Calculated properties

* *CH2CHCC + *O → *CHCHCC + *OH on Rh(100): optB88-vdW//rev-vdW-DF2 (remark: the same calculation in rev-vdW-DF2 missed its lab check) reaction barrier referenced to the separately adsorbed reactants 1.33 eV
* clean Ir(111), ordered monolayer of the alkyne C20H38 (R-C≡CH → RCC* + ½ H2, R = octadecyl), grafting density 4.49 molecules/nm², 2 per simulation cell: optB88-vdW on rev-vdW-DF2 geometries (remark: not checked against measurements; a thicker slab probably binds a little more strongly) per-molecule reaction energy ΔEr (from the uncoated surface and gaseous reactant, ΔEr < 0 favorable) -3.50 eV
* nitrogen-vacancy–hydrogen complex near the interface of Si3N4-capped polar GaN, depth 1.5 Å in a-Si3N4 from interface 1 with the Ga face (0001) of GaN: HISS (remark: one site in one model; the defect moves or rebonds away from this site; the passivant doesn't stay bonded at the defect; not checked against measurements) binding energy of H relative to a free H atom (positive if bound), charge state +1 before and after binding 2.12 eV, binding energy of H relative to a free H atom (positive if bound), charge state 0 before and after binding 3.77 eV, H binding energy Eb (free-atom reference, EF at the GaN VBM, positive = bound) 4.83 eV, Eb vs. free H atom (EF = Ev + Eg/2 in GaN, > 0 if bound) 2.81 eV, binding energy relative to an isolated H atom with the Fermi level at the conduction band minimum of GaN (positive = bound) 2.09 eV
* orthorhombic (Pca2_1) ZrO2(001) ferroelectric capacitor with W(110) electrodes at zero bias, 8 cation planes thick, bcc W strained to fit the film, abrupt single-domain model, polarization counted from cubic fluorite, with 1/2 F added for each outermost cation at its top interface, polarized away from the top interface, at the interface that the polarization points away from: r2SCAN+rVV10 (remark: not checked against measurements) areal number density of film O to electrode W contacts 17.5 per nm², length of the shortest contact between oxygen in the film and tungsten in the electrode 1.98 Å, mean interfacial bond length between film O and electrode W 2.16 Å, areal number density of film F to electrode W contacts 5.0 per nm², length of the shortest contact between fluorine in the film and tungsten in the electrode 2.30 Å, mean interfacial bond length between film F and electrode W 2.34 Å